DFT results

We ran SevenNet-0 (machine-learned potential) on tetragonal Pb₂HgCl₆ in I4/mmm and found that its volume per atom is 28.6 Å3/atom.